| Formula | Space group | Case | Theory | Remark | Result |
|---|---|---|---|---|---|
| AgAuS₂ | P2₁/c, monoclinic | neutral sulfur vacancy defect (Vac_S) (site 1 of 2), 32-atom simulation cell, with respect to the elemental phases | r2SCAN meta-GGA | - | energy of formation 1.90 eV |
| (010)-oriented AlBiTe₃ surface | P2₁/m, monoclinic | t_film = 12.4 Å | DFT-LDA | - | electron affinity (EA) 4.33 eV |
| Rh₃Ta | - | thin (0001)-oriented layer, about 11 Å thick, with copper in place of the outermost rhodium | HSE06 hybrid DFT | - | workfunction 4.44 eV |
| Co₂GePSr | I4mm, tetragonal | - | HSE06 hybrid DFT | - | DOS near EF (about ±0.2 eV) 0.279 states/eV per atom |
| BaPdSb₂Zn | Cmme, orthorhombic | substitutional bismuth impurity at the antimony site (Bi_Sb) (4-fold site), 1-in-12 replacement | HSE06 hybrid DFT | - | DOS near EF (about ±0.4 eV) 0.223 states/eV per atom |
| Ag₄Ge₂HgS₇ | Cc, monoclinic | substitutional gold impurity at the silver site (Au_Ag) (site 2 of 4), 1-in-8 replacement | r2SCAN meta-GGA | - | substitutional energy 0.35 eV |
| (001)-oriented Al₂IrLa surface | Cmcm, orthorhombic | t_film = 7.3 Å | GGA-PBEsol | - | specific surface energy 1.51 J m-2 |
| Mg₂NaP₂Rb | P4mm, tetragonal | neutral sodium vacancy defect (Vac_Na), 24-atom simulation cell, with respect to the elemental phases | r2SCAN+D3(BJ)-ATM | - | energy of formation 1.88 eV |
| V3Co7 | C2/m | - | r2SCAN meta-GGA | - | DOS near EF (about ±0.2 eV) 0.850 states/eV per atom |
| In₅Sn | R32, rhombohedral | - | r2SCAN meta-GGA | doubtful: it relaxed to a cell whose proportions differ from the given one's by over 8% | heat of formation 0.06 eV per atom |
| In3Te | Pnma | (001) surface, 12.9 Å film | HSE06 hybrid DFT | doubtful: it includes the strain energy of another functional's geometry | specific surface energy 0.23 J m-2 |
| chalcopyrite AgInTe₂ | - | substitutional molybdenum impurity at the silver site (Mo_Ag), 1-in-8 replacement | GGA-PBEsol | - | calculated energy of the lowest unoccupied state relative to the highest occupied state 0.000 eV |
| Ga₃InPSb₃ | Amm2, orthorhombic | substitutional tellurium impurity at the antimony site (Te_Sb) (next to 3 Ga and 1 In), 1-in-12 replacement | HSE06 hybrid DFT | - | calculated largest energy gap near the Fermi level 0.460 eV; calculated energy of the lowest unoccupied state relative to the highest occupied state 0.000 eV |
| Si₂Ta | P3₁12, trigonal | substitutional vanadium impurity at the silicon site, 1-in-18 replacement | HSE06 hybrid DFT | - | substitutional energy 1.33 eV |
| Ag₈Au₃ | - | thin (100)-oriented layer, ~9 Å slab cut parallel to {510} of the cubic parent structure, with Pd occupying the outermost Ag sites | HSE06 hybrid DFT | - | workfunction 4.43 eV |
| (11-20)-oriented NSc₂Sn surface | P6₃/mmc, hexagonal | t_film = 6.5 Å | r2SCAN meta-GGA | - | calculated bandgap 0.00 eV |
| (100)-oriented Be₂N₂Sr surface | I4/mcm, tetragonal | t_film = 8.4 Å | HSE12 | - | calculated minimum direct band gap 2.926 eV |
| HgIr₂O₆ | P-31m, trigonal | neutral oxygen vacancy defect (Vac_O), 27-atom supercell | r2SCAN meta-GGA | - | DOS near EF (about ±0.4 eV) 0.511 states/eV per atom; spin polarization near EF -9.86 %; largest single-site spin moment (m_max) 0.981 Bohr magnetons |
| MoSe₈TiZr₂ | C2/m, monoclinic | free-standing 2D crystal, 1 layer thick | r2SCAN+rVV10 | - | calculated bandgap 0.00 eV |
| AgAsLi₂S₄ | I-42m, tetragonal | - | r2SCAN meta-GGA | - | V/N 20.8 Å3/atom |
| CoSc₄ | I4/m, tetragonal | - | GAM | - | V/N 21.2 Å3/atom |
| TaNbW2Ru4Co8 | I4mm | - | SevenNet-0 (machine-learned potential) | - | Hill-averaged shear modulus GH 60.35 GPa; Young's modulus (Voigt–Reuss–Hill average) 168.2 GPa; highest phonon frequency at q = 0 for the cell used in the calculation 258.5 1/cm; mixing enthalpy with respect to P4mm TaWRu₂Co₄ and P4mm NbWRu₂Co₄ -0.189 meV atom⁻¹; Poisson's ratio νH in the Hill approximation 0.394; longitudinal sound velocity vl (polycrystalline) 5.327 km s⁻¹ |
| CaScHf2N4 | Imma | neutral Hf-on-Sc antisite, 32-atom cell | r2SCAN meta-GGA | - | mean outward relaxation of the nearest neighbours around the defect -0.034 angstrom; maximum host-atom displacement Δr_max 0.046 angstrom |
| Ge₃Ni₂Ta | P4/mmm, tetragonal | - | HSEsol | - | DOS near EF (about ±0.4 eV) 0.444 states/eV per atom |